Q: What does DFT (LDA) give for CoCuTe4 (#14) (-1.5% biaxial strain in the (001) plane)?
A: The volume per atom is 20.7 Å3/atom.

Q: What does optB88-vdW give for GeBi3SbTe7 (#156) (remark: doubtful: it includes the strain energy of another functional's geometry)?
A: The E_f is -0.18 eV/atom.

Task: estimate the DFT-PBEsol result for WSiAs (#129).
Answer: C33 312.7 GPa, C44 99.21 GPa, polycrystalline Poisson's ratio ν (Hill average) 0.302, polycrystalline P-wave velocity 5.354 km s⁻¹, shear sound speed (polycrystalline) 2.853 km s⁻¹ and Debye temperature from elastic constants 382.8 K

Q: What does r²SCAN+D3(BJ)-ATM give for Ga3AsSb2 (I-4m2)?
A: The calculated electronic band gap is 0.37 eV.